First-principles data

compound  system  method  remark  binding energy Eb of the ruthenium 3d5/2 level with respect to the Fermi energy after calibration to one experimental line [eV]  Ru 3d5/2 binding energy shift relative to the substrate peak [eV]
bare Ru(0001)  surface Ru atom (bonded to 9 Ru, and to Cl of the adsorbate; level with the adsorbate-free surface's top heavy atom; one of 9 alike) beside reacted PCl3 (split into P (on Ru) and 3 × Cl (on Ru)), coverage 0.99 per nm²  PBEsol ΔSCF on r²SCAN+rVV10 geometries  its lab check passed, but had no case like this; other products may be lower  279.81  -0.18